{"formula": "cubic LaAlO3", "sg": "Pm-3m", "case": "-1% biaxial strain in the (111) plane", "xc": "DFT (PBE)", "calculated VBM–CBM gap [eV]": 3.4, "experiment": "unstrained LaAlO3 (amorphous): band gap 5.6 eV"}